Simulation summary

- PbPaF6 in Fm-3m, no. 225: r²SCAN magnetisation 0.058 T
- EuPS3 in P21/c, no. 14: r2SCAN shifted to the HSE06 gap refractive index at long wavelengths 2.26, electronic permittivity 5.09, refractive index at 589 nm 2.37, birefringence at long wavelengths 0.055, birefringence at 589 nm 0.056, Abbe number 11